crystal	case	theory	remark	result
gas-phase dissociative ionization e⁻ + n-C3F7I → n-C3F7⁺ + I + 2 e⁻	parent molecule: heptafluoro-1-iodopropane	ωB97M-V//ωB97X-D3(BJ)	-	thermochemical threshold energy at 0 K 11.19 eV
fluorosilicate glass (SiOF) with 7% F (modelled as Si36F8O68)	one NO molecule, at one cell's bottleneck, centred 2.49 Å from the nearest atom of the undisturbed glass, closest contact N to F 2.58 Å	r2SCAN+rVV10	the glass is a bond-switching model; the search can miss sites where the gas takes an electron or reacts	length of the hop over the barrier 2.6 Å; largest net move of an atom of the glass in the hop over the barrier 0.3 Å; barrier of that single hop from its shallower side (at coarser settings) 0.04 eV; barrier of that single hop from its deeper side (at coarser settings) 0.24 eV
the aqueous equilibrium [AsO2(HO2)2]⁻ + H2O ⇌ [AsO2(HO2)2(OH)]²⁻ + H⁺	ligand, in any protonation state: peroxide	PBE0-D3(BJ)/SMD//B3LYP-D4 with no outer waters and a literature proton hydration energy	the same calculation in ωB97M-V/SMD missed its lab check; the method's mean absolute error on like measurements is 4.1 log units	pKa at 25 °C 14.1
amorphous form of InGaZnO4	In atom (bonded to 6 O; 3.77 Å from the defect) at an O vacancy (charge 0; the missing O was bonded to 1 In, 1 Ga and 2 Zn; nearest metals In at 1.7 Å, Ga at 1.7 Å, Zn at 2.4 Å, Zn at 2.8 Å and In at 3.6 Å)	HSE06 on r2SCAN geometries	such values missed their lab check, which had only other elements; a learned potential made the glass	quadrupole coupling C_Q of ¹¹⁵In -187 MHz
bcc Mo(211) roughened by 0.25 monolayer of its own atoms on random lattice sites	mean of 2 samples, 146 Å² surface cell	DFT-r2SCAN	not checked against measurements	fraction of reflected electrons that keep their in-plane wavevector 0.42; fraction of electrons reflected into another band 0.41
NEtMe2 adsorbed on bare Cu(111)	adsorbed without dissociation, 1.14/nm²	r2SCAN+rVV10	this method missed its lab check	adsorption energy (negative if bound) -1.03 eV
decomposition of adsorbed Al(acac)I2 to adsorbed AlI2 and an adsorbed acetylacetonate ligand on the Al/Sc-terminated (111) surface of Al3Sc	acac: acetylacetonate	harmonic transition-state theory on optB88-vdW//rev-vdW-DF2	the same calculation in rev-vdW-DF2 missed its lab check on barriers	log10 of the forward rate constant in s⁻¹ (200 °C) 6.0; log10 of the forward rate constant in s⁻¹ (300 °C) 7.4; log10 of the forward rate constant in s⁻¹ (400 °C) 8.3; log10 of the backward rate constant in s⁻¹ (300 °C, per site at unit coverages) 10.3; log10 of the reaction probability per collision from the gas (300 °C) 0.0
SiH2Br2 on Si-terminated C54-TiSi2(111)	-	rev-vdW-DF2	this method missed its lab check on binding energies; some starts fell apart, so it may be short-lived	harmonic free energy of adsorption at 10 Pa (200 °C) 0.64 eV; harmonic free energy of adsorption at 10 Pa (300 °C) 0.89 eV; harmonic free energy of adsorption at 10 Pa (400 °C) 1.14 eV
the gas-phase dissociative ionization e⁻ + TaF2Cl2 → TaF2Cl + Cl⁺ + 2 e⁻	-	CCSD(T)//ωB97X-D3(BJ)	not checked against measurements	thermochemical threshold energy at 0 K 17.00 eV
graphene	-	DFT-PBEsol	-	work function 4.3 eV
an O vacancy near the interface of SiO2 on the polar faces of 4H-SiC	1.7 Å into the amorphous SiO2 from interface 2, the C face, (000-1), of 4H-SiC against SiO2, at a site bonded to 2 Si	TASK	one site in one model; the same calculation in HSE06 missed its lab check	transition level above valence band of 4H-SiC (+2/0) 0.41 eV; transition level above valence band of 4H-SiC (0/-1) 1.85 eV
free pair of neutral krypton and rhenium atoms	lowest state identified, spin-unrestricted SCF	scalar-relativistic r2SCAN	-	net number of unpaired spins (1.4 Å apart) 3; net number of unpaired spins (1.5 Å apart) 3; net number of unpaired spins (1.6 Å apart) 3; net number of unpaired spins (1.8 Å apart) 3; net number of unpaired spins (2 Å apart) 5; net number of unpaired spins (2.2 Å apart) 5